| Formula | Space group | expt. | Method | Remark | K0 [GPa] |
|---|---|---|---|---|---|
| intermetallic SrCd6Zn2Ag2 | Amm2 | - | DFT-r2SCAN | - | 59 |
| intermetallic Pd8InGa2 | Immm | - | PET-OMAD-S (machine-learned potential) | - | 159 |
| tantalum niobium phosphide TaNbP4 | P1 | - | DFT-PBEsol | - | 171 |
| NaLi2TeF | P4/mmm | - | DFT-PBEsol | - | 38 |
| Be2Ge2P3Sb | C2 | - | SevenNet-l3i5 (machine-learned potential) | - | 78 |
| intermetallic NbWMn4 | P-3m1 | - | PET-OMat-S (machine-learned potential) | - | 226 |
| Ag3Cu | P4/nmm | - | DFT-PBEsol | - | 128 |
| scandium chromium oxide ScCrO4 | I41/amd | - | DFT-PBEsol | - | 159 |
| intermetallic CoPdPt7 | Fmm2 | - | PET-OMat-S (machine-learned potential) | - | 218 |
| NbTiCAs | P-6m2 | - | DFT-PBEsol | - | 205 |
| CuBSSe | I212121 | - | DFT-PBEsol | - | 114 |
| fcc NpH2 | - | - | DFT (LDA) | not the ground state | 89 |
| cobalt zirconium niobium germanide Co4ZrNbGe4 | Cmmm | - | DFT-PBEsol | - | 188 |
| La2Pt6Ga | C2/m | - | MACE-MPA-0 (machine-learned potential) | - | 138 |
| ZrTi5Ga2C2 | Amm2 | - | SevenNet-l3i5 (machine-learned potential) | - | 117 |
| intermetallic Mo2Pt4Ni3 | C2/m | - | MACE-MPA-0 (machine-learned potential) | - | 274 |
| MoRuAl4 | Cmmm | - | DFT-PBEsol | - | 158 |
| MnPt5 | Cmmm | - | PET-OMat-S (machine-learned potential) | - | 191 |
| Rb2NaAs | P63/mmc | - | MACE-MPA-0 (machine-learned potential) | - | 11 |
| Mo2W2S2Te5Se | Cm | - | PET-OMat-S+D3(BJ) (machine-learned potential) | - | 48 |
| intermetallic Ta3Mo4 | R-3m | - | PET-OMat-S (machine-learned potential) | - | 229 |
| HgCdMg3SeTe4 | P1 | - | PET-OMat-S+D3(BJ) (machine-learned potential) | - | 41 |
| Ti5TaIn4 | P4/mmm | - | DFT-PBEsol | - | 114 |
| LaNi2Ga5 | Immm | - | DFT-r2SCAN | - | 100 |
| gold mercury sulfide AuHgS | C2/m | - | PET-OMAD-S+D3(BJ) (machine-learned potential) | doubtful: it relaxed to a cell whose proportions differ from the given one's by over 8% | 40 |
| intermetallic Co5Ga4Al | P4/mmm | - | PET-OMat-S (machine-learned potential) | - | 172 |
| intermetallic Zr4NbZn3 | P4/mmm | - | DFT-PBEsol | - | 117 |
| ZrSiO4 | I41/amd | bulk modulus = 227.98 GPa (zircon, single crystal, 298 K, adiabatic, Hill average from single-crystal elastic constants, ultrasonic pulse) | DFT-PBEsol | - | 221 |
| intermetallic Ta2Nb3Fe | Cm | - | DFT-r2SCAN | - | 175 |
| In4Se3S | P3m1 | - | SevenNet-l3i5+D3(BJ) (machine-learned potential) | - | 31 |
| TiTaN | P3m1 | - | PET-OMAD-S (machine-learned potential) | - | 217 |
| intermetallic Pt2Ga2Al | P-3m1 | - | DFT-PBEsol | - | 158 |